Crystal  Space group  Theory  Remark  Density of states within about 0.4 eV of the Fermi level [states/eV per atom]
hexagonal Ca5Ir3O12  P-62m  BEEF-vdW  doubtful: the average over energy may be far from the value at the Fermi level itself, and can even change the other way  0.545